Computed values

[DFT (r2SCAN)] monoclinic AgGaSi2As2P2 [C2, monoclinic]: V/N = 20.8 Å3/atom
[r2SCAN+rVV10] rhombohedral HgW2Te4 [R-3m, rhombohedral]: magnetic moment = 0.00 Bohr magnetons per atom